First-principles data

We ran GGA-PBEsol on SnGe3Si2N8 [Pm] (+4.5% shear strain between [001] and [010]) and found that its mean distance to the closest neighbouring atom is 1.801 Å, its minimum first-shell distance around Sn is 1.952 Å and its maximum first-shell Sn–neighbour separation r_max is 2.036 Å.

We ran GGA-PBEsol on PtNiGeSi [Pmc21] (uniaxially strained by +3% along [001], zero transverse strain) and found that its mean distance to the closest neighbouring atom is 2.355 Å, its minimum first-shell distance around Pt is 2.369 Å and its maximum first-shell Pt–neighbour separation r_max is 2.934 Å.

We ran GGA-PBEsol on a nanosheet of TiSe2 (keeping the HfSe2 lattice) and found that its mean distance to the closest neighbouring atom is 2.584 Å, its out-of-plane distance between the outermost atoms is 2.892 Å and its average distance from the Ti site to its 6 nearest neighbors is 2.584 Å.

When HfVSSe3 [P3m1] (uniaxially strained by +1% along [1-100], zero transverse strain) is calculated with PBE+D3(BJ), the mean distance to the closest neighbouring atom is 2.551 Å, the minimum first-shell distance around Se is 2.519 Å and the maximum first-shell Se–neighbour separation r_max is 2.644 Å.